Relaxed structures from a DFT study of SiH2CH3 adsorbed on Si-terminated CoSi2(111) precovered with 2.7 Me-amd per nm²

They can include metastable forms and reference structures, such as a clean host or a free molecule. Learned potentials proposed many of the starting structures, and made any amorphous part.

A slab (C17Co48H41N8Si97), relaxed in rev-vdW-DF2 with the first 72 atoms held:
211
Lattice="13.1029 0 0 -6.5515 11.3475 0 0 0 27.5" pbc="T T F"
Si 4.368 0 6
Si 10.919 0 6
Si 1.092 1.891 6
Si 7.643 1.891 6
Si -2.184 3.783 6
Si 4.368 3.783 6
Si 1.092 5.674 6
Si 7.643 5.674 6
Si -2.184 7.565 6
Si 4.368 7.565 6
Si -5.46 9.456 6
Si 1.092 9.456 6
Co 2.184 0 6.772
Co 8.735 0 6.772
Co -1.092 1.891 6.772
Co 5.46 1.891 6.772
Co 2.184 3.783 6.772
Co 8.735 3.783 6.772
Co -1.092 5.674 6.772
Co 5.459 5.674 6.772
Co -4.368 7.565 6.772
Co 2.184 7.565 6.772
Co -1.092 9.456 6.772
Co 5.459 9.456 6.772
Si 0 0 7.544
Si 6.551 0 7.544
Si 3.276 1.891 7.544
Si 9.827 1.891 7.544
Si 0 3.783 7.544
Si 6.551 3.783 7.544
Si -3.276 5.674 7.544
Si 3.276 5.674 7.544
Si 0 7.565 7.544
Si 6.551 7.565 7.544
Si -3.276 9.456 7.544
Si 3.276 9.456 7.544
Si 2.184 0 9.088
Si 8.735 0 9.088
Si -1.092 1.891 9.088
Si 5.46 1.891 9.088
Si 2.184 3.783 9.088
Si 8.735 3.783 9.088
Si -1.092 5.674 9.088
Si 5.459 5.674 9.088
Si -4.368 7.565 9.088
Si 2.184 7.565 9.088
Si -1.092 9.456 9.088
Si 5.459 9.456 9.088
Co 0 0 9.861
Co 6.551 0 9.861
Co 3.276 1.891 9.861
Co 9.827 1.891 9.861
Co 0 3.783 9.861
Co 6.551 3.783 9.861
Co -3.276 5.674 9.861
Co 3.276 5.674 9.861
Co 0 7.565 9.861
Co 6.551 7.565 9.861
Co -3.276 9.456 9.861
Co 3.276 9.456 9.861
Si 4.368 0 10.633
Si 10.919 0 10.633
Si 1.092 1.891 10.633
Si 7.643 1.891 10.633
Si -2.184 3.783 10.633
Si 4.368 3.783 10.633
Si 1.092 5.674 10.633
Si 7.643 5.674 10.633
Si -2.184 7.565 10.633
Si 4.368 7.565 10.633
Si -5.46 9.456 10.633
Si 1.092 9.456 10.633
Si 0.01 0.011 12.167
Si 6.563 0.018 12.175
Si 3.277 1.871 12.175
Si 9.853 1.894 12.169
Si -0.018 3.789 12.174
Si 6.536 3.787 12.167
Si -3.251 5.679 12.174
Si 3.271 5.699 12.178
Si -0.007 7.549 12.172
Si 6.561 7.558 12.175
Si -3.283 9.452 12.176
Si 3.255 9.452 12.174
Co 7.669 1.935 12.935
Co 4.337 3.792 12.924
Co 7.659 5.645 12.926
Co 1.09 5.67 12.943
Co 1.053 9.445 12.939
Co 1.096 1.907 12.963
Co 10.905 3.792 13.015
Co -2.161 7.575 12.99
Co 4.385 7.595 12.955
Co 7.622 9.463 12.962
Co -2.162 11.32 12.971
Co 4.381 11.316 12.952
Si 8.734 0.006 13.617
Si 5.463 1.902 13.625
Si 12.009 1.883 13.633
Si 8.736 7.561 13.621
Si 2.19 0.006 13.664
Si 2.168 3.787 13.736
Si 5.462 5.672 13.663
Si 2.18 7.557 13.69
Si 8.747 3.799 13.788
Si -1.084 5.67 13.752
Si -1.097 9.449 13.801
Si 5.472 9.465 13.792
Si 7.708 1.941 15.221
Si 4.317 3.77 15.194
Si 1.097 5.637 15.233
Si 7.653 5.65 15.203
Si 4.408 7.612 15.238
Si 1.061 9.437 15.216
Si 1.09 1.928 15.289
Si 10.861 3.821 15.348
Si -2.163 7.588 15.306
Si 7.598 9.52 15.29
Si -2.158 11.285 15.297
Si 4.416 11.293 15.275
Co 2.212 0.032 15.931
Co 5.494 1.868 15.886
Co 11.97 1.874 15.874
Co -4.398 7.615 15.869
Co 2.208 11.32 15.873
Co 5.461 5.661 15.967
Co 2.213 7.533 16.005
Co 2.171 3.803 16.101
Co -1.047 5.674 16.131
Co 8.686 3.833 16.27
Co -1.046 9.455 16.345
Co 5.462 9.455 16.353
Si 6.644 0.101 16.524
Si 6.425 3.754 16.541
Si 6.604 7.483 16.537
Si 3.314 1.9 16.617
Si 3.349 5.689 16.62
Si 0.091 7.508 16.591
Si 3.177 9.456 16.57
Si 0.05 0.068 16.722
Si 9.803 1.862 16.658
Si -0.054 3.694 16.736
Si -3.348 5.847 16.708
Si -3.318 9.45 16.718
N 2.673 4.525 18.056
H 0.102 3.433 18.216
N 8.358 3.836 18.295
Si -1.747 5.392 18.283
H 7.618 5.807 18.334
H 1.074 5.86 18.325
H 4.367 7.521 18.332
N 3.702 2.447 18.387
N 5.407 9.343 18.375
N -0.918 9.529 18.379
H 1.183 9.523 18.385
N 9.472 1.825 18.459
N -3.2 9.303 18.548
H 10.445 0.005 18.561
H 1.233 1.652 18.644
N -6.519 11.312 18.559
H 4.389 0.525 18.741
H 7.934 8.66 18.667
C 3.472 3.672 18.808
H -2.043 4.015 18.811
C 1.797 5.323 18.949
C 8.789 2.826 19.04
C 7.807 4.979 19.029
C 4.752 8.236 19.07
C -2.002 9.483 19.139
C 0.352 9.727 19.074
C 5.955 10.275 19.145
C 9.982 0.721 19.249
C 4.444 1.508 19.226
C 0.711 0.986 19.34
H 5.509 1.783 19.302
C -4.348 8.918 19.35
H 0.466 10.77 19.431
H 6.84 4.737 19.506
H 2.362 6.079 19.519
H 1.256 4.662 19.643
H -0.729 7.26 19.657
H 5.457 7.693 19.729
H 3.895 8.579 19.68
H 9.18 0.18 19.782
H 8.505 5.339 19.805
H 0.006 1.602 19.928
C -1.276 6.334 19.867
H 0.458 9.05 19.942
H 1.468 0.552 20.019
H 10.735 1.062 19.98
H -4.13 8.024 19.96
H -4.681 9.729 20.016
C 4.043 4.154 20.113
H 4.232 5.234 20.066
H 3.996 1.446 20.232
H 4.989 3.644 20.334
H -2.184 6.576 20.445
C 8.595 2.812 20.534
H -0.647 5.688 20.499
C -1.928 9.688 20.634
C 5.853 10.185 20.647
H 7.659 3.301 20.825
H 8.592 1.792 20.934
H -1.221 10.492 20.876
H 9.421 3.36 21.023
H 3.357 3.965 20.957
H 6.324 9.262 21.02
H -2.906 9.955 21.047
H 4.797 10.145 20.956
H 6.322 11.038 21.146
H -1.579 8.78 21.15

A slab (C17Co48H41N8Si97), relaxed in rev-vdW-DF2 with the first 72 atoms held:
211
Lattice="13.1029 0 0 -6.5515 11.3475 0 0 0 27.5" pbc="T T F"
Si 4.368 0 6
Si 10.919 0 6
Si 1.092 1.891 6
Si 7.643 1.891 6
Si -2.184 3.783 6
Si 4.368 3.783 6
Si 1.092 5.674 6
Si 7.643 5.674 6
Si -2.184 7.565 6
Si 4.368 7.565 6
Si -5.46 9.456 6
Si 1.092 9.456 6
Co 2.184 0 6.772
Co 8.735 0 6.772
Co -1.092 1.891 6.772
Co 5.46 1.891 6.772
Co 2.184 3.783 6.772
Co 8.735 3.783 6.772
Co -1.092 5.674 6.772
Co 5.459 5.674 6.772
Co -4.368 7.565 6.772
Co 2.184 7.565 6.772
Co -1.092 9.456 6.772
Co 5.459 9.456 6.772
Si 0 0 7.544
Si 6.551 0 7.544
Si 3.276 1.891 7.544
Si 9.827 1.891 7.544
Si 0 3.783 7.544
Si 6.551 3.783 7.544
Si -3.276 5.674 7.544
Si 3.276 5.674 7.544
Si 0 7.565 7.544
Si 6.551 7.565 7.544
Si -3.276 9.456 7.544
Si 3.276 9.456 7.544
Si 2.184 0 9.088
Si 8.735 0 9.088
Si -1.092 1.891 9.088
Si 5.46 1.891 9.088
Si 2.184 3.783 9.088
Si 8.735 3.783 9.088
Si -1.092 5.674 9.088
Si 5.459 5.674 9.088
Si -4.368 7.565 9.088
Si 2.184 7.565 9.088
Si -1.092 9.456 9.088
Si 5.459 9.456 9.088
Co 0 0 9.861
Co 6.551 0 9.861
Co 3.276 1.891 9.861
Co 9.827 1.891 9.861
Co 0 3.783 9.861
Co 6.551 3.783 9.861
Co -3.276 5.674 9.861
Co 3.276 5.674 9.861
Co 0 7.565 9.861
Co 6.551 7.565 9.861
Co -3.276 9.456 9.861
Co 3.276 9.456 9.861
Si 4.368 0 10.633
Si 10.919 0 10.633
Si 1.092 1.891 10.633
Si 7.643 1.891 10.633
Si -2.184 3.783 10.633
Si 4.368 3.783 10.633
Si 1.092 5.674 10.633
Si 7.643 5.674 10.633
Si -2.184 7.565 10.633
Si 4.368 7.565 10.633
Si -5.46 9.456 10.633
Si 1.092 9.456 10.633
Si 13.072 0.004 12.166
Si 6.602 0.055 12.165
Si 9.825 1.871 12.18
Si 3.311 1.963 12.163
Si 6.512 3.744 12.183
Si 0.037 3.86 12.171
Si 3.215 5.626 12.191
Si -3.212 5.729 12.175
Si -0.02 7.518 12.194
Si 6.574 7.617 12.16
Si -3.254 9.398 12.174
Si 3.284 9.483 12.155
Co 4.417 0.021 12.844
Co 1.098 1.961 12.895
Co -2.131 3.806 12.901
Co 7.662 5.705 12.866
Co 4.361 7.567 12.86
Co 1.099 9.476 12.893
Co -5.441 9.493 13.048
Co 7.662 1.899 13.129
Co 4.347 11.336 13.05
Co 4.337 3.79 13.182
Co -2.151 7.541 13.245
Co 1.051 5.662 13.277
Si 2.237 0.068 13.407
Si 8.78 3.847 13.483
Si 5.481 5.718 13.505
Si 2.198 7.609 13.542
Si -1.076 1.905 13.607
Si -1.059 9.5 13.562
Si 8.71 7.525 13.716
Si 5.42 9.402 13.699
Si 5.428 1.839 13.778
Si 2.148 11.275 13.802
Si 2.134 3.727 13.884
Si -1.16 5.582 13.925
Si 7.488 5.42 15.141
Si 4.215 7.319 15.144
Si -2.299 11.108 15.108
Si 1.011 1.705 15.172
Si 10.804 3.562 15.185
Si 0.963 9.276 15.207
Si 7.431 9.117 15.308
Si 4.171 11.01 15.348
Si 7.423 1.527 15.404
Si 4.144 3.451 15.483
Si 0.867 5.335 15.565
Si -2.38 7.179 15.558
Co -4.533 11.069 15.567
Co 8.585 3.412 15.66
Co 5.271 5.359 15.715
Co 1.978 7.279 15.759
Co -1.29 9.157 15.81
Co 11.901 1.537 15.892
Co 8.534 7.27 15.999
Co 5.257 9.142 16.008
Co 5.272 1.577 16.111
Co 2.001 11.058 16.322
Si 9.725 1.653 16.511
Co 1.994 3.472 16.471
Co -1.373 5.286 16.492
Si 3.095 1.413 16.575
Si -0.239 3.332 16.611
Si 6.501 3.574 16.615
Si 6.315 7.204 16.572
Si 3.083 9.069 16.616
Si -3.537 9.299 16.596
Si 6.551 11.001 16.619
Si 9.363 5.215 16.743
Si 3.155 5.491 16.659
Si -0.167 7.322 16.69
Si -0.26 10.992 16.662
N -3.889 9.732 18.419
N 6.952 10.569 18.413
H 10.771 3.433 18.549
N 2.109 3.475 18.479
N 6.793 3.812 18.462
N -1.196 5.183 18.486
N 8.653 5.307 18.488
N 3.226 5.49 18.497
N -0.113 7.214 18.515
H 4.058 7.404 18.509
H 0.91 1.763 18.613
H 5.08 2.626 18.612
H -3.283 7.03 18.56
H 0.654 9.128 18.555
H -1.826 9.527 18.583
H 4.987 11.239 18.591
Si 1.999 11.304 18.656
C -5.039 10.114 19.026
C 7.696 4.573 19.099
C 1.631 2.317 19.228
C -1.706 4.028 19.221
C 2.728 4.423 19.161
C -0.564 6.123 19.165
C 9.195 6.445 19.245
C 3.955 6.544 19.187
C 0.555 8.279 19.24
C 5.759 10.807 19.241
H 8.837 2.397 19.319
C 5.845 3.045 19.283
C -2.684 9.637 19.259
H 0.61 11.241 19.282
H 2.686 10.164 19.386
H 2.465 1.622 19.462
H 4.978 6.226 19.465
H 10.338 1.498 19.609
H -0.892 3.367 19.572
H 8.383 7.103 19.596
H 1.57 8 19.564
C 9.243 1.436 19.664
H 5.35 9.872 19.656
H 6.338 2.191 19.781
H -2.694 8.764 19.935
H -2.528 10.553 19.853
H 5.363 3.681 20.037
H 12.503 0.173 20.059
H -2.318 4.308 20.095
H -3.288 6.14 20.104
H 3.428 6.898 20.088
H -0.023 8.625 20.113
H 1.135 2.593 20.176
C -5.111 10.004 20.535
C 7.605 4.651 20.608
H 8.958 1.285 20.72
C 2.895 4.312 20.659
C -0.358 6.046 20.657
H 7.07 9.482 20.83
H 3.251 3.309 20.933
H 6.808 5.35 20.918
H 0.62 6.457 20.937
H 7.371 3.669 21.034
H -0.425 5.017 21.024
H -4.266 9.456 20.956
H -5.142 10.999 21.009
H 3.606 5.045 21.051
H 8.543 4.995 21.053
H 1.935 4.463 21.175
H -1.12 6.643 21.187

A slab (C17Co48H41N8Si97), relaxed in rev-vdW-DF2 with the first 72 atoms held:
211
Lattice="13.1029 0 0 -6.5515 11.3475 0 0 0 27.5" pbc="T T F"
Si 4.368 0 6
Si 10.919 0 6
Si 1.092 1.891 6
Si 7.643 1.891 6
Si -2.184 3.783 6
Si 4.368 3.783 6
Si 1.092 5.674 6
Si 7.643 5.674 6
Si -2.184 7.565 6
Si 4.368 7.565 6
Si -5.46 9.456 6
Si 1.092 9.456 6
Co 2.184 0 6.772
Co 8.735 0 6.772
Co -1.092 1.891 6.772
Co 5.46 1.891 6.772
Co 2.184 3.783 6.772
Co 8.735 3.783 6.772
Co -1.092 5.674 6.772
Co 5.459 5.674 6.772
Co -4.368 7.565 6.772
Co 2.184 7.565 6.772
Co -1.092 9.456 6.772
Co 5.459 9.456 6.772
Si 0 0 7.544
Si 6.551 0 7.544
Si 3.276 1.891 7.544
Si 9.827 1.891 7.544
Si 0 3.783 7.544
Si 6.551 3.783 7.544
Si -3.276 5.674 7.544
Si 3.276 5.674 7.544
Si 0 7.565 7.544
Si 6.551 7.565 7.544
Si -3.276 9.456 7.544
Si 3.276 9.456 7.544
Si 2.184 0 9.088
Si 8.735 0 9.088
Si -1.092 1.891 9.088
Si 5.46 1.891 9.088
Si 2.184 3.783 9.088
Si 8.735 3.783 9.088
Si -1.092 5.674 9.088
Si 5.459 5.674 9.088
Si -4.368 7.565 9.088
Si 2.184 7.565 9.088
Si -1.092 9.456 9.088
Si 5.459 9.456 9.088
Co 0 0 9.861
Co 6.551 0 9.861
Co 3.276 1.891 9.861
Co 9.827 1.891 9.861
Co 0 3.783 9.861
Co 6.551 3.783 9.861
Co -3.276 5.674 9.861
Co 3.276 5.674 9.861
Co 0 7.565 9.861
Co 6.551 7.565 9.861
Co -3.276 9.456 9.861
Co 3.276 9.456 9.861
Si 4.368 0 10.633
Si 10.919 0 10.633
Si 1.092 1.891 10.633
Si 7.643 1.891 10.633
Si -2.184 3.783 10.633
Si 4.368 3.783 10.633
Si 1.092 5.674 10.633
Si 7.643 5.674 10.633
Si -2.184 7.565 10.633
Si 4.368 7.565 10.633
Si -5.46 9.456 10.633
Si 1.092 9.456 10.633
Si 6.543 0.029 12.165
Si 3.286 1.898 12.174
Si 9.808 1.863 12.188
Si 0.001 3.785 12.164
Si 6.57 3.79 12.186
Si -3.288 5.693 12.168
Si 3.321 5.668 12.177
Si -0.031 7.588 12.169
Si 6.577 7.566 12.167
Si -3.294 9.472 12.195
Si 3.281 9.467 12.164
Si 6.534 11.307 12.185
Co 1.08 1.874 12.896
Co 10.91 3.789 12.894
Co 1.104 5.684 12.902
Co 4.418 7.596 12.932
Co 1.079 9.502 12.903
Co 4.383 0.029 12.953
Co 7.622 1.88 13.001
Co 4.395 3.758 12.992
Co 7.647 5.7 12.977
Co -2.221 7.582 12.985
Co 7.629 9.421 13.026
Co 4.356 11.317 13.008
Si 2.188 7.585 13.544
Si 12.004 1.893 13.634
Si 2.18 3.779 13.635
Si -1.091 5.678 13.625
Si 2.177 0.001 13.665
Si 8.742 3.787 13.656
Si 5.462 5.673 13.708
Si -1.094 9.463 13.696
Si 8.727 0.007 13.769
Si 5.468 1.891 13.824
Si 8.734 7.556 13.843
Si 5.465 9.463 13.829
Si 4.38 0.018 15.234
Si 1.072 1.89 15.178
Si -2.168 3.8 15.182
Si 1.127 5.675 15.207
Si 4.407 7.571 15.222
Si 1.075 9.454 15.176
Si 7.612 1.888 15.324
Si 4.404 3.73 15.321
Si 7.648 5.669 15.292
Si -2.212 7.526 15.304
Si 7.615 9.422 15.348
Si 4.379 11.336 15.32
Co 2.233 7.613 15.77
Co -1.093 1.908 15.908
Co 2.205 3.769 15.909
Co 8.741 3.784 15.925
Co -1.047 5.678 15.89
Co -4.375 11.33 15.949
Co 5.399 5.661 16.013
Co -1.067 9.394 16.018
Co 8.725 0.007 16.232
Co 5.457 1.824 16.369
Co 8.739 7.532 16.36
Co 5.459 9.452 16.377
Si 3.194 9.409 16.521
Si 3.137 1.884 16.592
Si 9.867 1.963 16.588
Si 0.019 3.785 16.564
Si 6.495 7.448 16.636
Si -3.21 9.527 16.561
Si 0.001 11.211 16.623
Si 0.024 0.089 16.712
Si 6.582 3.808 16.733
Si -3.199 5.583 16.689
Si 3.115 5.75 16.715
Si 0.164 7.491 16.706
N 5.325 1.774 18.392
H 4.404 7.577 18.426
N -4.143 7.684 18.386
H -5.256 9.452 18.414
N 5.262 9.489 18.402
H -2.3 11.313 18.387
N 12.936 0.149 18.534
H -2.087 3.827 18.546
N -2.978 5.705 18.504
N 2.498 5.81 18.509
N 0.603 7.281 18.537
Si 2.022 11.307 18.549
H 1.025 1.856 18.595
N 6.521 3.735 18.56
H 7.44 5.591 18.628
H 3.708 4.122 18.661
H -1.141 8.403 18.775
C 4.587 0.727 19.101
C 1.602 6.602 19.136
C -3.487 6.79 19.115
C 4.706 8.354 19.137
C -4.737 8.8 19.119
C 5.695 10.508 19.137
H 0.608 11.274 19.112
C 5.887 2.705 19.152
C -2.253 4.673 19.228
H 2.492 10.034 19.225
C 0.41 1.257 19.283
C 7.093 4.825 19.332
C 3.274 4.874 19.335
H 8.851 2.299 19.423
C -0.299 8.063 19.397
H 10.405 1.445 19.492
H 3.688 1.137 19.598
H -1.261 5.027 19.566
H -3.975 9.416 19.635
C 9.322 1.331 19.657
H -0.363 1.924 19.705
H 3.819 8.638 19.729
H 5.457 7.91 19.82
H 0.194 8.967 19.793
H 5.212 0.224 19.859
H 7.951 4.494 19.943
H 4.101 5.369 19.874
H 7.64 8.446 19.874
H 6.345 5.302 19.991
H 1.064 0.898 20.098
H 2.633 4.343 20.058
H 10.28 4.295 20.093
H -0.684 7.461 20.233
C 1.708 6.729 20.641
C -3.373 6.946 20.61
C 5.462 10.543 20.624
H 9.144 1.091 20.72
C 5.822 2.614 20.654
H 4.409 10.317 20.847
H 1.526 7.766 20.95
H -3.041 7.959 20.877
H 6.316 1.688 20.991
H 4.778 2.568 21
H -2.675 6.226 21.047
H 2.698 6.439 21.003
H 12.253 0.173 21.053
H 6.314 3.459 21.142
H 8.744 6.798 21.084
H 6.076 9.781 21.134
H 0.961 6.097 21.153

A slab (C17Co48H41N8Si97), relaxed in rev-vdW-DF2 with the first 72 atoms held:
211
Lattice="13.1029 0 0 -6.5515 11.3475 0 0 0 27.5" pbc="T T F"
Si 4.368 0 6
Si 10.919 0 6
Si 1.092 1.891 6
Si 7.643 1.891 6
Si -2.184 3.783 6
Si 4.368 3.783 6
Si 1.092 5.674 6
Si 7.643 5.674 6
Si -2.184 7.565 6
Si 4.368 7.565 6
Si -5.46 9.456 6
Si 1.092 9.456 6
Co 2.184 0 6.772
Co 8.735 0 6.772
Co -1.092 1.891 6.772
Co 5.46 1.891 6.772
Co 2.184 3.783 6.772
Co 8.735 3.783 6.772
Co -1.092 5.674 6.772
Co 5.459 5.674 6.772
Co -4.368 7.565 6.772
Co 2.184 7.565 6.772
Co -1.092 9.456 6.772
Co 5.459 9.456 6.772
Si 0 0 7.544
Si 6.551 0 7.544
Si 3.276 1.891 7.544
Si 9.827 1.891 7.544
Si 0 3.783 7.544
Si 6.551 3.783 7.544
Si -3.276 5.674 7.544
Si 3.276 5.674 7.544
Si 0 7.565 7.544
Si 6.551 7.565 7.544
Si -3.276 9.456 7.544
Si 3.276 9.456 7.544
Si 2.184 0 9.088
Si 8.735 0 9.088
Si -1.092 1.891 9.088
Si 5.46 1.891 9.088
Si 2.184 3.783 9.088
Si 8.735 3.783 9.088
Si -1.092 5.674 9.088
Si 5.459 5.674 9.088
Si -4.368 7.565 9.088
Si 2.184 7.565 9.088
Si -1.092 9.456 9.088
Si 5.459 9.456 9.088
Co 0 0 9.861
Co 6.551 0 9.861
Co 3.276 1.891 9.861
Co 9.827 1.891 9.861
Co 0 3.783 9.861
Co 6.551 3.783 9.861
Co -3.276 5.674 9.861
Co 3.276 5.674 9.861
Co 0 7.565 9.861
Co 6.551 7.565 9.861
Co -3.276 9.456 9.861
Co 3.276 9.456 9.861
Si 4.368 0 10.633
Si 10.919 0 10.633
Si 1.092 1.891 10.633
Si 7.643 1.891 10.633
Si -2.184 3.783 10.633
Si 4.368 3.783 10.633
Si 1.092 5.674 10.633
Si 7.643 5.674 10.633
Si -2.184 7.565 10.633
Si 4.368 7.565 10.633
Si -5.46 9.456 10.633
Si 1.092 9.456 10.633
Si -0.008 0.026 12.163
Si 3.256 1.863 12.186
Si 9.841 1.895 12.175
Si 0.013 3.791 12.185
Si 6.555 3.786 12.163
Si -3.233 5.671 12.177
Si 3.263 5.697 12.166
Si 0.021 7.568 12.167
Si 6.521 7.589 12.171
Si -3.274 9.468 12.164
Si 3.258 9.469 12.195
Si -0.015 11.306 12.183
Co 7.635 1.875 12.896
Co 4.36 3.791 12.891
Co 7.655 5.685 12.906
Co -2.139 7.6 12.934
Co -5.472 9.5 12.906
Co 10.938 0.022 12.955
Co 1.067 1.879 12.993
Co -2.16 3.76 12.994
Co 1.093 5.702 12.977
Co 4.331 7.582 12.99
Co 1.078 9.418 13.03
Co -2.194 11.317 13.005
Si 5.455 1.893 13.625
Si 2.187 3.786 13.64
Si 8.73 3.781 13.639
Si 5.46 5.677 13.628
Si -4.365 7.585 13.559
Si 8.732 0.001 13.659
Si -1.095 5.678 13.706
Si 5.46 9.458 13.708
Si 2.176 0.008 13.765
Si -1.088 1.89 13.821
Si 2.183 7.554 13.846
Si -1.086 9.464 13.831
Si 10.95 0.009 15.241
Si 7.625 1.888 15.177
Si 4.374 3.791 15.174
Si 7.667 5.677 15.209
Si -2.157 7.59 15.227
Si 7.632 9.468 15.18
Si 1.046 1.875 15.312
Si -2.152 3.732 15.324
Si 1.088 5.671 15.293
Si 4.341 7.523 15.309
Si -2.176 11.327 15.318
Si 1.067 9.421 15.353
Co -4.33 7.62 15.789
Co 5.458 1.898 15.895
Co 2.168 3.772 15.901
Co 8.749 3.772 15.916
Co 5.486 5.666 15.895
Co 2.189 11.329 15.938
Co -1.163 5.674 16.006
Co 5.49 9.384 16.035
Co 2.173 0.013 16.218
Co 12.003 1.821 16.358
Co 2.192 7.525 16.376
Co -1.091 9.454 16.379
Si 9.689 1.885 16.592
Si 3.317 1.973 16.571
Si 6.558 3.774 16.56
Si -0.057 7.452 16.633
Si -3.366 9.415 16.561
Si 3.34 9.523 16.562
Si 6.589 0.085 16.702
Si 0.011 3.808 16.725
Si 3.332 5.56 16.679
Si 9.663 5.755 16.713
Si 6.709 7.481 16.705
Si 6.561 11.204 16.654
N 11.856 1.758 18.382
H -2.097 7.566 18.448
N 2.38 7.612 18.409
N -1.246 9.482 18.412
H 4.322 11.246 18.384
N 6.453 0.128 18.523
Si 2.274 0.342 18.528
H 4.36 3.706 18.485
N -0.114 3.756 18.549
N 3.458 5.583 18.505
N 9.049 5.784 18.508
N 7.055 7.123 18.524
H 1.409 9.465 18.455
H 7.641 1.838 18.593
H 10.446 4.25 18.639
H 0.788 5.616 18.633
H 5.181 8.018 18.711
H 3.683 0.537 19.044
H 1.62 1.61 19.026
C 11.161 0.684 19.092
C -0.727 2.714 19.139
C 8.057 6.455 19.131
C 2.949 6.658 19.135
C -1.849 8.371 19.149
C -0.794 10.498 19.136
C 4.069 4.472 19.217
C 1.847 8.749 19.154
C 6.993 1.256 19.267
C 0.429 4.85 19.33
C 9.862 4.875 19.325
C 5.972 7.636 19.373
H -4.742 9.355 19.392
H 10.236 1.051 19.575
H 6.194 1.928 19.629
H -2.777 8.666 19.669
H 2.635 9.283 19.72
C -4.988 10.373 19.726
H 4.984 4.777 19.757
H 7.019 10.455 19.754
H 11.797 0.224 19.869
H 3.37 3.995 19.927
H 9.236 4.207 19.939
H -1.15 7.955 19.901
H 1.064 8.434 19.868
H 1.267 4.518 19.965
H -0.337 5.327 19.966
H -2.534 5.415 19.98
H 5.56 6.842 20.011
H 6.298 8.474 20.008
H 7.605 0.922 20.123
C -0.816 2.639 20.641
C 8.038 6.416 20.644
C 2.983 6.751 20.639
C -0.991 10.565 20.628
H -4.6 10.529 20.747
H -1.925 10.078 20.927
H 5.526 0.257 20.972
H -0.224 1.784 21.004
H 11.248 2.479 20.966
H 7.408 5.585 21.01
H 1.958 6.76 21.044
H 3.459 7.687 20.965
H -0.436 3.542 21.126
H 3.521 5.912 21.091
H 9.042 6.276 21.055
H 7.631 7.345 21.057
H -0.162 10.059 21.153
